First-principles data

| Compound | Symmetry | Functional | Result |
|---|---|---|---|
| La2AlO3N | I4mm | r2SCAN | ΔH_f -3.05 eV per atom |
| SrCaCu4S4 | P2/m, #10 | r2SCAN+rVV10 | average volume per atom 17.6 Å³/atom |